{"compound": "RbNpSbO6", "space_group": "Imma", "method": "r²SCAN", "nearest neighbours (Sb–O) [Å]": 1.96, "nearest neighbours (Np–O) [Å]": 2.03, "nearest neighbours (Rb–O) [Å]": 3.04}
{"compound": "Sc3Zr3PdTe2", "space_group": "P-62m, no. 189", "method": "r²SCAN", "nearest neighbours (Sc–Pd) [Å]": 2.67, "nearest neighbours (Zr–Te) [Å]": 3.00}